Calculated properties

Crystal & Space group & Case & Method & Remark & Result \\
\hline
amorphous indium gallium zinc oxide with an atomic ratio of In:Ga:Zn = 1:3:6 & - & Ga atom (bonded to 4 O; 3.66 Å from the defect) at an O vacancy holding one H (charge -1; as H on metal; the missing O was bonded to 2 Ga and 2 Zn; nearest metals Ga at 1.8 Å, Ga at 2.2 Å, Zn at 2.4 Å, Zn at 2.6 Å and Zn at 2.9 Å) & HSE06 on r²SCAN geometries & such values missed their lab check; a learned potential made the glass; metals trap two of the electrons, and in HSE06 such forms are almost never as stable as charge +1 & ⁷¹Ga C_Q 13.9 MHz \\
cubic BAs & F-43m & interstitial N, charge -1, no free-carrier scattering & PBEsol (partly with r²SCAN force constants) + T-matrix and Boltzmann transport & the same calculation in r2SCAN missed its lab check on dopants that give free carriers; from a small supercell, whose images affect the defect strongly; rough, as an atom is too loosely held to be harmonic; rough, as it relaxed to another structure than r2SCAN's; that move may be an artifact of one k-point; rough, as its distortion may be an artifact of one k-point & phonon thermal conductivity at room temperature and a defect density of 1 × 10¹⁷ cm⁻³ 1240 W/(m·K); phonon thermal conductivity at room temperature and a defect density of 1 × 10¹⁸ cm⁻³ 1130 W/(m·K); phonon thermal conductivity at room temperature and a defect density of 1 × 10¹⁹ cm⁻³ 637 W/(m·K); κL at room temperature with 1 × 10²⁰ defects/cm³ 189 W/(m·K); lattice part of the thermal conductivity at room temperature with 1 × 10²¹ defects per cm³ 69.1 W/(m·K) \\
amorphous In-Ga-Zn oxide (In:Ga:Zn = 3:1:2) & - & Zn atom (bonded to 4 O; 3.98 Å from the defect) at interstitial H (charge -1; as H on metal; nearest metals In at 1.7 Å, Zn at 2.4 Å, Zn at 2.4 Å, Zn at 2.5 Å and In at 2.8 Å) & LAK on r²SCAN geometries & such values missed their lab check; a learned potential made the glass; usually not the lowest form at this charge & ⁶⁷Zn quadrupolar coupling constant C_Q -24.5 MHz \\
monoclinic zirconia & P2₁/c & interstitial Na (Naᵢ) diffusion, path: the lowest for long-range travel within one plane, charge +1 & hybrid DFT (HSE06) & a rival form or path lies close; not checked against measurements & pressure derivative of the migration barrier, dE_m/dP 6.3 Å3; rate of change of the diffusion barrier with equibiaxial tensile strain in the (001) plane -161 meV/%; dE_m/dε (uniaxial stress ∥ [100], tensile ε > 0) -28 meV/% \\
cubic cobalt disilicide & Fm3̄m & self-supporting film (orientation (110), thickness 3.01 nm), 16 monolayers & RPBE on rescaled r²SCAN geometries & this method missed its lab check on elements' work functions & Φ 4.75 eV \\
clean amorphous HfO₂ surface & - & reaction Hf(tfac)* + Htfac(g) → Hf(tfac)2* + H* (on O) (tfac = trifluoroacetylacetonate) at a top Hf atom (originally bonded to 5 O), lateral cell area of 1.19 nm² & r²SCAN+rVV10 & not checked against measurements; a state may be metastable; crowded by its periodic images; one patch of a glass that a learned potential made & ΔE_rxn for the ligand-uptake step -1.93 eV \\
hexagonal Li₂Pt & P6/mmm & r²SCAN geometry & LAK & the lattice has imaginary phonons at 295 K in one or more functionals & (ρ₀λ)_a, constant mean free path 28.2 ×10⁻¹⁶ Ω m²; ρλ along the c axis at constant λ 6.60 ×10⁻¹⁶ Ω m²; ρλ product (constant mean free path, from the direction-averaged conductivity) 13.5 ×10⁻¹⁶ Ω m² \\
bcc W(110)/melt-quenched WO₂/bcc W(110) junction with a WO₂ thickness of about 7 Å & - & lowest-energy structure of 3 small-cell samples, stack written from bottom to top, close-packed directions parallel & DFT (r2SCAN) & a learned potential made the glass; the film has reacted with the leads & areal Bader charge density of the bottom W 4.8 e/nm²; Bader charge per area on the WO₂ (positive = electron deficit) -9.9 e/nm²; net Bader charge of the upper W normalised to interface area 5.1 e/nm² \\
amorphous indium gallium zinc oxide with an atomic ratio of In:Ga:Zn = 4:2:3 & - & O atom (of a hydroxyl; neighbours In at 2.08 Å (which has 5 O), In at 2.10 Å (6 O); H at 1.013 Å; 1.01 Å from the defect) at interstitial H (charge -1; as a hydroxyl; nearest metals In at 2.6 Å, In at 2.7 Å, In at 2.8 Å, In at 2.8 Å and Zn at 3.1 Å) & DFT (r2SCAN) & such values missed their lab check; a learned potential made the glass; it may ionize in a larger cell; metals trap two of the electrons, and in HSE06 such forms are almost never as stable as charge +1; includes a lasting rearrangement of the glass & C_Q(¹⁷O) 5.80 MHz; ηQ 0.42 \\
a-Al₂O₃/a-SiO₂ interface with a nearby oxygen vacancy & - & z = 0.5 Å into a-SiO₂ (z = 0 at interface 1), bonding neighbors: 1 Al, 1 Si & TASK & one site in one model; the same calculation in HSE06 missed its lab check & (+2/0) charge transition level above the VBM of amorphous Al₂O₃ 1.30 eV \\
near-interface Si dangling bond (back bonds: 2 Si, 1 O) in SiO₂ on Si(001) & - & 1.2 Å into the Si from interface 1, total charge 0, reaction: Si• + NH3 → Si-NH2 + H & DFT (r2SCAN) & one path at one site in one model; the released atom ends up bonded, not free; an end point may not be fully relaxed; more than one step, with one saddle converged; not checked against measurements & activation barrier in the forward direction 0.36 eV \\
triclinic ordered Hf₀.₅Zr₀.₅O₂ & P1̄ & Br at the O position, ordered alloy, Wyckoff position 2i with 1 Hf, 2 Zr and 1 O neighbors at an average distance of 2.20 Å & DD-RSH-CAM & a lower state may be missing; the carriers may be the host's own; a charge may not be stable; a further charge may be stable; this method missed its lab check & lowest stable charge state q -1 e \\
formation of Co(C₂H₅)I(CO)₃ from Co(CO)₃ and CH₃CH₂I by gas-phase oxidative addition & - & - & PBE0-D3(BJ)//ωB97X-D3(BJ) & the same calculation in ωB97M-V missed its lab check on activation energies; backside and radical paths weren't searched & activation enthalpy at 298 K relative to the separated reactants on the doublet surface 51.0 kJ mol⁻¹ \\
polar orthorhombic (Pca21) ZrO2 with Y on 12.5% of the cation sites, Ti on 6.25% of the cation sites and compensating vacancies on 3.12% of the O sites & - & stress-free, one quasi-random Zr26Y4Ti2O62 cell, single domain, axis 1 the long one and 3 along the polarization as counted from fluorite & DFT-PBEsol & not checked against measurements; the polar phase is strongly distorted & piezoelectric charge coefficient (d33) -1.0 pm/V; piezoelectric charge coefficient (d31) 0.0 pm/V; piezoelectric charge coefficient (d32) -1.2 pm/V; piezoelectric charge coefficient (d15) 0.5 pm/V; piezoelectric charge coefficient (d24) 13.1 pm/V; d33,f with in-plane substrate clamping, along c -1.47 pm/V \\
S segregated at the Σ5 (310)[001] symmetric tilt grain boundary in fcc Cu & - & 0.81 nm² per solute atom & DFT (r2SCAN) & not checked against measurements & segregation energy to the free surface, referenced to a substitutional solute in bulk Cu, without solute migration to another surface site after cleavage (negative favours segregation) -2.68 eV \\
amorphous indium gallium zinc oxide with an atomic ratio of In:Ga:Zn = 1:3:2 & - & O atom (bonded to 3 Ga; 3.29 Å from the defect) at an O vacancy holding two H (charge 0; as two H on metals; the missing O was bonded to 1 In, 1 Ga and 2 Zn; nearest metals Zn at 1.7 Å, Ga at 1.9 Å, Zn at 2.3 Å, In at 2.4 Å and Zn at 3.5 Å) & DFT (r2SCAN) & not checked against measurements; a learned potential made the glass; with the core hole its sign may differ & O 1s binding energy shift without final-state effects, relative to the O average in the defect-free film -0.32 eV; O 1s BE shift (initial state only, same atom, defective minus pristine) 0.00 eV \\
single Sn atom on freestanding h-BN monolayer with a 21.8° tilt grain boundary of pentagon-heptagon (5-7) pairs containing N-N bonds & - & - & RPBE on r²SCAN+rVV10 geometries & not checked against measurements & permeation barrier through the sheet from the upper side, relative to the adsorption site where the atom lands 3.93 eV; Ea for penetration of the sheet from below, from the landing site 3.93 eV \\
layered hexagonal GaN doped with 8.33 cat% Y, held flat & - & zero external stress, random alloy modelled by one Ga₄₄Y₄N₄₈ SQS & DFT (LDA) & the same calculation in HSE06 missed its lab check & calculated band gap Eg (counting any defect levels) 1.56 eV \\
[AlMe2Cl]2 adsorbed on hydroxylated α-Al2O3(0001), with 15.3 bridging OH per nm² & - & coverage 0.73 × 10¹⁴ cm⁻², molecular state & rev-vdW-DF2//r²SCAN+rVV10 & not checked against measurements; partly dissociated, with a bond stretched by over 18% & E_ads (negative for stable adsorption) -1.40 eV \\
the reaction Rh(acac)(CO)2* → Rh(CH3C(O)CHC(CH2)O)(CO)2* + H* on Rh(111) precovered with 3.8 NH per nm² & - & 1.57 nm² cell, acac: acetylacetonate & optB88-vdW//rev-vdW-DF2 & the same calculation in rev-vdW-DF2 missed its lab check on clean surfaces' barriers & reaction barrier measured from the adsorbed reactant 0.51 eV; apparent activation barrier, referenced to the gas-phase reactant -2.41 eV; transition-state energy relative to that on the clean surface, both referenced to the gas phase 0.44 eV \\
gaseous Si(NMe2)3(OEt) & - & - & PBE0-D3(BJ) & - & d_min(Si-N), central atom to ligand 1.708 Å; longest Si–N coordination distance at the Si center 1.718 Å; R(Si-O), central atom-ligand 1.647 Å; intrinsic atomic orbital charge on the central Si 1.56 e; QTAIM charge on the central Si 3.18 e \\
gaseous MoOClI & - & name: chloroiodooxomolybdenum & binary-encounter-Bethe (BEB) theory on Hartree-Fock orbitals with an ωB97M-V threshold & not checked against measurements; its ionization threshold is unsure; Hartree-Fock's electronic state may differ from DFT's & total EI cross section (10 eV) 0.0748 Å²; total EI cross section (12 eV) 0.624 Å²; total EI cross section (15 eV) 2.36 Å²; total EI cross section (20 eV) 5.51 Å²; total EI cross section (30 eV) 9.49 Å²; total EI cross section (50 eV) 12.4 Å² \\
free-standing defect-free H-phase MoS₂ monolayer with one W adatom, at 2% biaxial tensile strain & - & adsorbed state, relaxed & r²SCAN+rVV10 & - & Hirshfeld magnetic moment of W 0.00 Bohr magnetons; total magnetic moment 0 Bohr magnetons; nearest-neighbor W–S distance 2.29 Å \\
reaction [Sn(HO₂)₂(OH)₄]²⁻ + H₂O₂ ⇌ [Sn(HO₂)₃(OH)₃]²⁻ + H₂O in aqueous solution & - & ligand, in any protonation state: peroxide & PBE0-D3(BJ)/SMD//B3LYP-D4 with 12 explicit outer waters & not checked against measurements, and ωB97M-V/SMD's mean absolute error on binding constants is 1.8 log units & log Keq at 25 °C 3.1 \\
oxidative attack of Cl₂ on the Si–Si bond of Si(SiH₃)F₂–SiH₃ (a cluster representing silicon) in water & - & explicit solvation by 3 further H2O, 1 mol/L etchant, a pathway other than the lowest identified, oxidation proceeding in one step & PBE0-D3(BJ)/SMD//B3LYP-D4 & this method missed its lab check & Gibbs free energy of activation ΔG‡ at 25 °C for the greatest climb from the reactants or any previously reached minimum 58.4 kJ mol⁻¹ \\
orthorhombic nickel monosilicide & Pnma & Na at the Si position, chemical potentials bounded by the elemental phases or spontaneous vacancy formation, competing compounds not considered & optB86b-vdW on r²SCAN geometries & not checked against measurements & defect formation energy of dissolved Na, Ni-rich chemical potentials, bulk Na reference 1.02 eV; defect formation energy of dissolved Na, Si-rich chemical potentials, bulk Na reference 2.00 eV \\
single Sb atom on free-standing monolayer 1H-TaS₂ with one S of the top layer substituted by O & - & - & r²SCAN+rVV10 on rev-vdW-DF2 geometries & not checked against measurements; noisy, as this method makes the sheet falsely magnetic & permeation barrier through the sheet from the upper side, relative to the adsorption site where the atom lands 4.53 eV; Ea for penetration of the sheet from below, from the landing site 4.63 eV \\
gas-phase reaction AlCl3(CO) → AlCl3 + CO & - & - & a collision-limit estimate on ωB97M(2)//PBE0-D3(BJ) & not checked against measurements; at the collision or kT/h limit & log10 of the upper limit to the high-pressure-limit rate constant (s⁻¹) at 400 °C 13.1 \\
hexagonal zinc oxide & P6₃mc & glide on (101̄0) with slip vector 1/3[1̄21̄0], glide-plane interlayer distance 1.86 Å, biaxially compressed by 2% parallel to the slip plane & DFT (r2SCAN) & - & length of the slip vector, b 3.171 Å \\
organosilicate glass (SiCOH) with 25% of its bridges as Si-CH₂-Si (Si₃₂C₁₆O₄₈H₃₂ model) & - & reaction Si-O + HBr → Si-Br + H-O of one molecule with one Si-O bond, averaged over 3 representative bonds & r²SCAN on r²SCAN+rVV10 geometries & the same calculation in r2SCAN+rVV10 missed its lab check on reaction energies; the glass is a bond-switching model; at some sites the attacked bond doesn't fully break & reaction energy ΔE referenced to the isolated molecule and the bare glass, negative if favorable 1.39 eV \\
alpha-cristobalite SiO₂ (101) surface, single silanol coverage 4.9 /nm² & - & reaction O-MoCl4* + GeH4 → O-MoHCl3* + GeH3Cl (ligand swap with a co-reactant; following O-H* + MoCl5 → O-MoCl4* + HCl; the grafted Mo is bonded to one O of the surface), 1.63 nm² slab cell & HSE06-D3(BJ)//r²SCAN+rVV10 with a CCSD(T) cluster correction & not checked against measurements & adsorption energy before reaction (negative if bound) -0.18 eV; reaction energy with both reactants and products at infinite separation 0.20 eV; E_rxn with the gaseous product still adsorbed, relative to the separated reactants -0.41 eV; product desorption energy 0.61 eV \\
wurtzite GaN doped with 16.7% Sc on the cation sites & - & (0001) film, +1% biaxial strain, one Ga₄₀Sc₈N₄₈ SQS, single-domain & DFT (r2SCAN) & not checked against measurements & piezoelectric tensor component e33 1.36 C/m²; piezoelectric tensor component e31 -0.39 C/m²; piezoelectric tensor component e15 -0.21 C/m²; effective piezoelectric stress coefficient e31,f of a clamped film -0.89 C/m² \\